r2SCAN run on amorphous InGaZnO4, Ga atom (bonded to 4 O; 3.80 Å from the defect) at an O vacancy (charge +2; the missing O was bonded to 2 Ga and 1 Zn; nearest metals Ga at 1.6 Å, Zn at 1.9 Å, Zn at 2.5 Å, Ga at 2.8 Å and Zn at 3.1 Å) (remark: such values missed their lab check; a learned potential made the glass; includes a lasting rearrangement of the glass) finished: ⁷¹Ga quadrupolar coupling constant C_Q = 14.6 MHz, EFG asymmetry parameter η = 0.51